First-principles data

With ωB97M-V//ωB97X-D3(BJ), we obtain for the gas-phase dissociation MoCpMe(CO)3⁺ → MoMe(CO)3⁺ + Cp (remark: not checked against measurements) a dissociation energy at 0 K of 4.14 eV.

With DD-RSH-CAM, we obtain for a substitutional niobium impurity (Nb(Ge)) in α-germanium a distance from the Nb atom to its nearest neighbour, Ge (charge +1) of 2.62 Å, a displacement of the Nb atom from the lattice site (charge +1) of 2.24 Å, a distance from the Nb atom to its nearest neighbour, Ge (charge 0) of 2.61 Å, a displacement of the Nb atom from the lattice site (charge 0) of 2.26 Å, a distance from the Nb atom to its nearest neighbour, Ge (charge -1) of 2.62 Å and a displacement of the Nb atom from the lattice site (charge -1) of 2.30 Å.